Computed values

crystal, case, method, kinetic energy of the RuO along the normal (at 146.07 fs) [eV], kinetic energy of the RuO along the normal (at 200.06 fs) [eV]
O/Ru(10-10) at a coverage of 13.1 atoms/nm², "recoil ejection of RuO from the surface, recoil of 10.74 eV along the outward normal given to the entire RuO group with the ligands it shares with neighbours, 8 Ru–Ru, 2 Ru–O and 2 O–Ru surface bonds, Ru 1.59 Å beneath the top atom, cell area 0.92 nm², 0 K, one trajectory", r2SCAN molecular dynamics, 0.78, 0.31